First-principles data

## H diffusion along the (11-21)[1-100] symmetric tilt grain boundary in hcp Ru
r2SCAN results
remark: this method missed its lab check
segregation energy, E_seg, with respect to the most stable bulk site in Ru (negative for attraction): 0.02 eV